Computed values

Zr2InGa2 in P4/mbm, Si substituting for Ga, 25% Si; r²SCAN+SOC; density of states within about 0.4 eV of the Fermi level: 0.548 states/eV per atom
IrNi7 in Fm-3m, ruthenium substituting for iridium, 1 in 4; SOGGA; density of states within about 0.4 eV of the Fermi level: 1.612 states/eV per atom; spin polarisation near the Fermi level: -42.28 %; largest spin moment on one atom: 0.816 μB